Li8USe6 (R-3) by r²SCAN → net spin moment 0.00 μB per atom
CeVOSe2 (C2/m, #12) by r²SCAN → net spin moment 0.60 μB per atom
Yb5Si3O12S (P6_3/m, #176) by r²SCAN → net spin moment 0.18 μB per atom
Ba8La4Cu12O27 (C2/m, #12) by r²SCAN → net spin moment 0.00 μB per atom
Ag2ScF6 (Pnnm, #58) by r²SCAN → net spin moment 0.11 μB per atom
Mn5SnO12 (C2/m, #12) by r2SCAN+U+rVV10 → net spin moment 0.83 μB per atom
LiLu2OsO6 (P2_1/c, #14) by r²SCAN → net spin moment 0.00 μB per atom
NaAgCuF5 (C2/c) by r²SCAN → net spin moment 0.00 μB per atom
SnVF2 (C2/m, #12) by r2SCAN+U+rVV10 → net spin moment 0.00 μB per atom
Sc4CuZn (P4/mmm) by r²SCAN → net spin moment 0.38 μB per atom
Ag2CoMnCl6 (R3, #146) by r2SCAN+U → net spin moment 0.20 μB per atom
CrGe2 (Pnma, #62) by r²SCAN → net spin moment 0.00 μB per atom